| Formula | Symmetry | Case | Theory | Remark | Result |
|---|---|---|---|---|---|
| SrRh2O4 (strontium rhodium oxide) | Pmmn | (001) face, a half layer of Rh termination above Sr | r²SCAN | - | isotropic part of the surface stress tensor (positive for tension) -0.2 N/m |
| Ge | - | interstitial bromine (Br_i) diffusion, +1 charge state | RPA+ on HSE06's orbitals | The program warned of gap_may_close; not checked against measurements | migration energy E_m for 3D transport 1.69 eV |
| Li8TaNb7O24 (lithium tantalum niobium oxide) | R3 | oxygen-site nitrogen (N_O), Wyckoff site 9b, x = 0.15, y = 0.67, z = 0.72 | DD-RSH-CAM | - | (3+/2+) charge transition level above the VBM 2.87 eV; (3+/2+) charge transition level below the CBM 3.34 eV |
| CuScAs2O7 | C2 | (001) face, a half layer of O termination above As, from the bulk band edges | HSE06 | - | E_vac − E_CBM 5.3 eV |
| Y6SeO12 | R-3 | oxygen-site sulfur (S_O), 18f site at (0.04, 0.18, 0.89) | DD-RSH-CAM | - | (3+/2+) charge transition level above the VBM 1.17 eV; (3+/2+) charge transition level below the CBM 4.25 eV; (2+/0) charge transition level above the VBM 2.52 eV; (2+/0) charge transition level below the CBM 2.90 eV |
| B6As | R-3m | O on As's site | r2SCAN with HSE06 band edges | - | (1+/0) charge transition level above the VBM 0.72 eV; donor ionization energy (1+/0) 2.68 eV; acceptor ionization energy (0/1-) 2.31 eV; (0/1-) charge transition level below the CBM 1.09 eV |
| nordenskiöldine (CaSn(BO3)2) | - | oxygen-site nitrogen (N_O) | HSE06 | - | (2+/1+) charge transition level above the VBM 1.09 eV; (2+/1+) charge transition level below the CBM 4.79 eV; (1+/0) charge transition level above the VBM 1.78 eV; donor ionization energy (1+/0) 4.10 eV; acceptor ionization energy (0/1-) 3.15 eV; (0/1-) charge transition level below the CBM 2.73 eV |
| C10H8CdN6S2 | Cmce | - | r2SCAN+rVV10 | - | energy per unit area required to peel a layer from the bulk 20.6 meV/Å²; exfoliation energy 33 meV/atom; single-layer ionization energy (IE) 5.08 eV; electron affinity (EA) of a single layer 2.86 eV |